Simulation summary

Calculations on the reaction cyclo[C(C)CCHCHCHCH]* → CCHCHCHCHCC* on Mo(110) with r2SCAN+rVV10//rev-vdW-DF2 (remark: the same calculation in rev-vdW-DF2 missed its lab check) yield an activation barrier from the adsorbed reactant of 0.89 eV. With transition-state theory on optB88-vdW//r2SCAN+rVV10, we obtain for the reaction HfCp(NMe2)3 → C11H22HfN3* + H* (by C-H scission; HfCp(NMe2)3 = (cyclopentadienyl)tris(dimethylamido)hafnium) at a full inhibitor layer of (dimethylamino)trimethylsilane (bound by SiMe3(NMe2) → SiC5H14N* + ½ H2; 2.0 per nm²) on clean (110) facet of W (A = 1.48 nm², P = 10 Pa) (remark: not checked against measurements; assumes that the H is carried off; the inhibitors move aside, over an unknown barrier; with estimated vibrations) a log10 of the net rate per site in s⁻¹, ignoring competing reactions (150 °C) of -11.3, a log10 of the net rate per site in s⁻¹, ignoring competing reactions (250 °C) of -10.5 and a log10 of the net rate per site in s⁻¹, ignoring competing reactions (350 °C) of -10.0. With HSE06 ΔSCF on r2SCAN+rVV10 geometries, we obtain for a surface O atom (bonded to H and Si, and to Hf of the adsorbate; level with the adsorbate-free surface's top heavy atom) beside intact adsorbed Hf(OiPr)4 on (101)-oriented α-cristobalite SiO₂ with a single-silanol surface concentration of 4.9 × 10¹⁴ cm⁻² (coverage 0.61 × 10¹⁴ cm⁻²) (remark: its lab check passed, but had no case like this; at best metastable, as a reacted form is lower) a core-level O 1s binding energy (from the vacuum level of the adsorbate-free surface, calibrated to one measured line) of 538.85 eV and a core-level O 1s binding-energy shift (relative to the substrate's own line) of 0.90 eV. Calculations on migration of the B interstitial in TaN (tantalum nitride) [P6̄m2, #187] (resting state: B_N + kicked-out N) with DFT (r2SCAN) (remark: not checked against measurements; the path seems to pass a lower site, so the real barrier is higher; reaching this path from the most stable site may cost more) yield a migration barrier for diffusion in three dimensions (without zero-point energy) of 2.76 eV and a migration barrier for diffusion in three dimensions (with zero-point energy) of 2.75 eV. Calculations on the gas-phase reaction SiI3CH2CHCH2 → SiI2CHCHCH2 + HI with PBE0-D3(BJ) (remark: the same calculation in ωB97M-V missed its lab check on main-group barriers; the saddle lies below the separated products) yield an activation enthalpy at 298 K (one step) of 275.2 kJ/mol and an activation entropy at 298 K and 1 bar (one step) of 7 J/(mol K). With RPBE//r2SCAN+rVV10, we obtain for Cl/Al(100) with 0.8 Cl atoms nm⁻² adsorbed on the originally clean surface (1.27 nm^2 surface supercell) (remark: r2SCAN+rVV10 missed its lab check on level shifts) a work function of 4.29 eV and a change in work function from the unmodified surface of 0.05 eV. Calculations on (dimethylamino)trimethylsilane adsorbed on Si0.5Ge0.5(100), with OH on each dimer's Si and H on its Ge, on alternate sides of the row (simulation cell cross-section 1.22 nm²) with transition-state theory on HSE06-D3(BJ)//r2SCAN+rVV10 (remark: not checked against measurements; one random arrangement of the alloy) yield a Arrhenius activation energy of molecular desorption (250 °C) of 0.81 eV, a log10 of the rate constant of molecular desorption in s⁻¹ (150 °C) of 8.4, a log10 of the rate constant of molecular desorption in s⁻¹ (250 °C) of 10.2, a log10 of the rate constant of molecular desorption in s⁻¹ (350 °C) of 11.5 and a log10 of the rate constant of molecular desorption in s⁻¹ (450 °C) of 12.4. Calculations on Heusler MgNi₂In [Fm3̄m, #225] with DFT (PBEsol) (remark: not checked against measurements) yield a product ρλ of resistivity and mean free path (constant mean free path) of 7.48 ×10⁻¹⁶ Ω m². Calculations on Y/Ce co-doped ZrO₂ (12.5/6.25 cat.%, antipolar o-phase, Pbca) with 3.12% of its O sites vacant for charge balance (fully relaxed, single Zr₂₆Y₄Ce₂O₆₂ SQS) with r2SCAN+rVV10 (remark: the antipolar phase is strongly distorted) yield a mean Bader charge of Y of 2.25 e, a mean Bader charge of Zr of 2.68 e, a mean Bader charge of Ce of 2.41 e and a mean Bader charge of O of -1.35 e. With r2SCAN+rVV10, we obtain for wurtzite Ga0.75Sc0.25N with La on 12.5% of the cation sites (stress-free, one quasi-random Ga30Sc12La6N48 cell) a mean Born effective charge of Ga (perpendicular to c) of 2.73 e, a mean Born effective charge of Ga (along c) of 2.83 e, a mean Born effective charge of La (perpendicular to c) of 3.81 e, a mean Born effective charge of La (along c) of 4.04 e, a mean Born effective charge of Sc (perpendicular to c) of 3.11 e and a mean Born effective charge of Sc (along c) of 3.40 e. With DFT (PBEsol), we obtain for the band of the bend of NH bonded to two Si (the higher in wavenumber of 2 such; one mode per cell) at the reacting site after the step N-H* + SiMe3(NMe2) → N-SiMe3* + HNMe2 on 2×1-reconstructed (100) face of silicon with each row consisting of identically oriented NH₂–Si–Si–H dimers (supercell cross-section 1.2 nm²) (remark: the product may have lower forms) a harmonic wavenumber of 1208 cm-1. With ωB97M-V//ωB97X-D3(BJ), we obtain for gaseous Ti(OiPr)4 (name: tetraisopropoxotitanium (TTIP)) a O 2p share of the orbital emptied by vertical ionization of 76 %, a C 2p share of the orbital emptied by vertical ionization of 16 %, a H 1s share of the orbital emptied by vertical ionization of 5 % and a root-mean-square radius of the orbital emptied by vertical ionization of 2.1 Å. Calculations on Pt1 Sb1 Se1 [P2₁3, #198] (r2SCAN-optimized geometry) with LAK yield a product ρλ of resistivity and mean free path (constant mean free path) of 22.7 ×10⁻¹⁶ Ω m². Calculations on hydrolytic Si–N scission by liquid H2O in a SiF₃-NH₂ cluster representing silicon nitride (microsolvated by 3 additional waters, in pure water, associative channel) with ωB97M-V/C-PCM//B3LYP-D4 (remark: this method missed its lab check; no saddle was found, so a constrained structure stands in for it) yield a Gibbs energy of the first transition state relative to the separated reactants (Si-O forms, 25 °C) of 29.2 kJ/mol. With LAK on r2SCAN geometries, we obtain for an O atom (bonded to 1 In and 2 Ga; 3.79 Å from the defect) at interstitial H (charge -1; as a hydroxyl; nearest metals Ga at 2.4 Å, Zn at 2.5 Å, In at 3.1 Å, Ga at 3.4 Å and Zn at 3.6 Å) in low-density amorphous InGaZnO₄ (5.53 g/cm³) (remark: such values missed their lab check; a learned potential made the glass; metals trap two of the electrons, and in HSE06 such forms are almost never as stable as charge +1; includes a lasting rearrangement of the glass) a quadrupole coupling C_Q of ¹⁷O of 4.89 MHz. Calculations on gaseous COS⁻ (doublet, anion of: carbonyl sulfide) with ωB97X-D3(BJ) (remark: the ion is at best metastable) yield a harmonic wavenumber (mode 1 of 3 in ascending order) of 495 cm-1, a harmonic wavenumber (mode 2 of 3 in ascending order) of 743 cm-1 and a harmonic wavenumber (mode 3 of 3 in ascending order) of 1727 cm-1.